Calculated properties

Compound & Symmetry & System & Functional & Remark & Result \\
\hline
Ba2PdGa2 & C2/m & - & PET-MAD-S 1.6 (machine-learned potential) & without LO-TO splitting & highest-frequency Γ mode without LO–TO splitting 165 cm-1 \\
CrMoCN & P-3m1 & (11-20) surface, 6.9 Å film & PBEsol & - & calculated E_g 0.0 eV \\